We ran rSCAN on C substituting for N (next to 1 In, 4 Sc and 1 Y) in Y2Sc2InN5 (I4/mmm) (20% C) (remark: doubtful: the moment doesn't fit the electron count, so bands are partly filled on this k-mesh) and found that its net spin moment of the cell is 0.755 μB and its largest spin moment on one atom is 0.191 μB.
When AlB2-type CrB2 is calculated with DFT (r2SCAN), the calculated band gap is 0.00 eV. When CrB2 (P6/mmm) is measured, the band gap is 0 eV (a metal, no gap).
We ran optB88-vdW on a sheet of 1T-TiSe2 (P-3m1) (4 layers) and found that its cleavage energy is 0.43 J/m².
When B4N3P (R-3m) is calculated with r2SCAN+D3(BJ), the mean electron mass is 0.70 electron masses.
When Al4AsP3 (P-43m) is calculated with DFT-PBEsol, the density is 2.724 g/cm³, the mean distance to the nearest neighbour is 2.383 Å, the lattice constant a is 5.519 Å, the mean distance from P to its 4 nearest neighbours is 2.376 Å and the mean distance from As to its 4 nearest neighbours is 2.432 Å.
We ran DFT-PBE on MoW2O9 (Cmmm, No. 65) and found that its mean distance from Mo to its 6 nearest neighbours is 1.911 Å.
When ZnTiO3 (Pna21) is calculated with DFT-PBE, the hole mass (harmonic mean over directions) is 2.323 m_e, the shear modulus (Hill average) is 55.87 GPa, the Young's modulus (Hill average) is 128.0 GPa, the Poisson's ratio (Hill average) is 0.145 and the longitudinal speed of sound in a polycrystal is 5.122 km/s.
When neutral V(N) (site 3 of 3) in YSc5N6 (P-3m1, No. 164) (36-atom host supercell) is calculated with rev-vdW-DF2, the density of states within about 0.4 eV of the Fermi level is 0.128 states/eV per atom.
We ran DFT-PBEsol on a NbRuAl2(100) slab (I-4m2, No. 119) (5.9 Å thick film) and found that its surface energy is 2.13 J/m².
When Cd(Al) (site 1 of 4) in CuAl7 (C2/m, No. 12) (substituted fraction x = 1/21) is calculated with PET-MAD-S 1.6 (machine-learned potential), the substitution energy is 0.68 eV.
We ran DFT-PBE on a Ti4CN(100) slab (Cmmm, No. 65) (14.1 Å thick film) and found that its calculated band gap is 0.00 eV.
When neutral Li(In) in LiIn (Pm-3m, No. 221) (32-atom host supercell) is calculated with DFT-PBEsol, the density of states within about 0.4 eV of the Fermi level is 0.317 states/eV per atom.
We ran DFT-PBEsol on a wurtzite SiGe(11-20) slab (P63mc, No. 186) (H-capped slab of thickness 5.9 Å) (remark: doubtful: it includes the strain energy of another functional's geometry) and found that its surface energy relative to the bulk and H2 molecules is 0.255 J/m².
We ran DFT-PBE on neutral O(i) in C11b FeAl2 (27 atoms per supercell, pure elements as reference) (remark: doubtful: it includes the strain energy of another functional's geometry) and found that its defect formation energy is -0.58 eV.
We ran DFT-PBEsol on a Sn2STe(010) slab (Cm, No. 8) (6.4 Å thick film) and found that its ionization potential is 4.29 eV.
We ran r2SCAN+D3(BJ) on a two-dimensional structure of Bi3SbS2Te4 (Cm, No. 8) (thickness 1 layer) (remark: doubtful) and found that its electron affinity is 4.26 eV.
When BaSrZrTiO6 (P42/m, No. 84) is calculated with B3LYP, the calculated widest gap near the Fermi level is 4.352 eV and the calculated gap between filled and empty levels is 4.352 eV.
We ran rVV10 on Se(S) (site 1 of 3) in NbSn2S6 (P-3m1, No. 164) (substituted fraction x = 1/24) and found that its density of states within about 0.4 eV of the Fermi level is 0.263 states/eV per atom.
When a neutral Br interstitial in CrBr3 (R-3) (32-atom cell) is calculated with rev-vdW-DF2, the net spin moment of the cell is 23 μB and the largest spin moment on one atom is 2.903 μB.
When a PdSeS(010) slab (P21/c, No. 14) (5.8 Å thick film) is calculated with LAK (remark: doubtful: it includes the strain energy of another functional's geometry), the surface energy is 0.41 J/m².
When a BaS2(001) slab (Cmcm, No. 63) (12.0 Å thick film) is calculated with RPBE (remark: doubtful: it includes the strain energy of another functional's geometry), the surface energy is 0.24 J/m².
We ran HSE03 on the (110) surface of chalcopyrite CuInS2 (I-42d) (7.8 Å film) and found that its calculated band gap is 1.55 eV. Measurements on bulk CuInS2 (chalcopyrite, I-42d) find a band gap of 1.53 eV (300 K).
When neutral V(Cd) in wurtzite CdS (P63mc, No. 186) (36-atom host supercell) is calculated with DFT-PBEsol (remark: doubtful: the moment doesn't fit the electron count, so bands are partly filled on this k-mesh), the net spin moment of the cell is 1.247 μB and the largest spin moment on one atom is 0.136 μB.
We ran DFT (r2SCAN) on a 2H-AlN(10-10) slab (16.2 Å thick film) and found that its calculated band gap is 3.26 eV. In experiments on bulk AlN (wurtzite, P63mc), the band gap is 6.28 eV (300 K).